First-principles data

[DFT (PBEsol)] Fe3SeO6 in #146: density of electronic states g(E) within roughly 0.2 eV on either side of the Fermi level = 0.996 states/eV per atom, spin polarization P close to the Fermi level = -18.81 %, largest local spin magnetic moment μ_spin = 3.645 Bohr magnetons
[DFT (PBEsol)] MoCrO6 in #38, +3.6% (001) biaxial strain: a = 7.136 Å, lattice constant b = 5.868 Å, c = 5.436 Å, crystallographic density Dx = 3.559 g/cm³, average nearest-neighbor distance = 1.696 Å, minimum distance from Cr to its nearest neighbors = 1.583 Å
[DFT (PBE)] Sn3Ge3N8 in #146: electron effective mass m* = 0.12 m_e
[optB88-vdW] AuGaSeTe in #160: cell volume per atom = 26.2 Å^3/atom
[PET-OMAD-S (machine-learned potential)] In5GaBi6 in #115: bulk modulus B0 = 41 GPa
[DFT (PBEsol)] TaNbO5 in Amm2: cell volume per atom = 13.7 Å^3/atom
[WC] diamond cubic Si in Fd-3m: bulk modulus B0 = 94 GPa; vs lab value: bulk modulus = 98.8 GPa (300 K)
[rev-vdW-DF2] WMo2VSe8 in #25: crystallographic density Dx = 7.202 g/cm³, average nearest-neighbor distance = 2.520 Å, a = 3.306 Å, lattice constant b = 12.87 Å, c = 5.737 Å, average nearest-neighbor distance at the 3-coordinate Se site = 2.527 Å
[EAM (force field)] WMoAl10 in #149, sheared by +4.5% between the [11-20] and [1-100] axes: strain-induced change in total energy = 2.456 meV/atom, shear stress τ = 1.028 GPa
[DFT (PBEsol)] LiAlH4 in #88, -1% [001] uniaxial strain: electron effective mass m* = 0.49 m_e
[r2SCAN+D4] AuGaTe2 in #156: calculated E_gap = 0.00 eV
[HSE06@PBE] BiSbSeTe2, free-standing 2D crystal (remark: doubtful): ionization potential = 5.48 eV